Calculated properties

Zr on Ru's site at the top of the slip by [001] on (110) in RuAl in Pm-3m was studied in DFT-r2SCAN (remark: this method probably overstates the magnetism), where its magnetic moment of the zirconium atom on the lattice site closest to the fault equals 0.01 Bohr magnetons and its m_Zr away from the fault (bulk-like site) equals 0.00 Bohr magnetons.
Within DFT-r2SCAN, Zr diffusion via vacancies in CuAl2 in #140 (substitutional on the Al site, paired with V_Al) is found to have a m_Zr at the TS of 0.0 Bohr magnetons, a defect relaxation volume in the saddle-point configuration of 6.2 Å^3, a minimum Zr-Cu distance at the transition state of 2.69 Å and a minimum Zr-Al distance at the transition state of 2.86 Å.